Crystal, Space group, Case, Method, Ionization potential [eV]
orthorhombic lanthanum yttriate, Pnma, "(100) facet, film thickness 9.1 Å", vdW-DF-cx, 5.1
Mg5CaP4, P-3m1, "(11-20) facet, film thickness 8.4 Å", BEEF-vdW, 4.7
ReSeTe, P-1, "two-dimensional (2D) nanosheet, 2-layer slab", HSE06+D3, 5.3
MgBa2F6, I4/mmm, "(100) facet, film thickness 4.0 Å", WC, 7.8